Simulation summary

compound, space group, case, method, remark, "near-Fermi-level density of states (DOS, window half-width ≈ 0.2 eV) [states/eV per atom]"
epsilon-TiH2, I4/mmm, "(101) surface, 10.2 Å film", r2SCAN meta-GGA, -, 0.485
fcc metallic lead(001), -, d_slab = 7.4 Å, DFT (PBEsol), doubtful, 0.808
WMo2N3, P-6m2, "(11-20) surface, 8.5 Å film", DFT (PBEsol), -, 0.583
Zn3SiSe, "P3m1, no. 156", -, r2SCAN+rVV10, -, 0.149